{"formula": "the reaction CH3CH(CH3)OH* → CH3CH(CH2)OH* + H* on Ru(0001) precovered with 2.9 CH2CHCH2 per nm²", "case": "1.02 nm² cell", "xc": "rev-vdW-DF2", "remark": "this method missed its lab check on clean surfaces' barriers; it binds differently on the clean surface", "E_TS(covered) − E_TS(clean), both relative to the gas phase [eV]": 0.46}
{"formula": "reaction N2H4* → 2 NH2* on Rh(211) precovered with 1.7 (MeCp) per nm²", "case": "1.78 nm² of surface per periodic cell", "xc": "r2SCAN+rVV10//rev-vdW-DF2", "remark": "the same calculation in rev-vdW-DF2 missed its lab check on clean surfaces' barriers; the layer has a lower arrangement that the search missed; the slab's lower magnetic state isn't used; the clean surface's cell may differ in width", "E_TS(covered) − E_TS(clean), both relative to the gas phase [eV]": 0.33}
{"formula": "reaction Co(Me-amd)2* → Co(CH3NC(CH3)NCH2)(Me-amd)* + H* on Co/Si-terminated CoSi(100) precovered with 10.2 H per nm²", "case": "1.56 nm² cell, Me-amd: N,N'-dimethylacetamidinate", "xc": "r2SCAN+rVV10//rev-vdW-DF2", "remark": "the same calculation in rev-vdW-DF2 missed its lab check on clean surfaces' barriers; the barrier may be far too high, as the path may not begin at the reactant's lowest pose; the clean surface was searched harder than the layer; the slab's lower magnetic state isn't used; may be bound too weakly, as this method favours another spin; it binds differently on the clean surface", "E_TS(covered) − E_TS(clean), both relative to the gas phase [eV]": 2.92}
{"formula": "the reaction Mo(N(CH3)2)4* → Mo(N(CH3)2)3* + N(CH3)2* on Mo(110) precovered with 14.3 Zn per nm²", "case": "1.75 nm² cell", "xc": "rev-vdW-DF2", "remark": "this method missed its lab check on clean surfaces' barriers; DFT didn't follow the whole path; it binds differently on the clean surface", "E_TS(covered) − E_TS(clean), both relative to the gas phase [eV]": 3.92}